Calculated properties

Q: What does r2SCAN+rVV10//rev-vdW-DF2 give for SiH3Br_ads on molybdenum (110) (remark: the same calculation in rev-vdW-DF2 missed its lab check; some starts fell apart, so it may be short-lived)?
A: The adsorption energy (negative values indicate binding) is -2.87 eV and the formation energy (gas-phase references: SiH4, HBr, H2) is -3.65 eV.

Task: estimate the r2SCAN+rVV10 result for SiI4 adsorbate on a clean TiN(100) substrate (coverage 0.86 per nm², intact) (remark: this method missed its lab check; partly dissociated, with a bond stretched by over 18%; at best metastable, as a reacted form is lower in r2SCAN+rVV10).
Answer: E_ads (negative for stable adsorption) -3.56 eV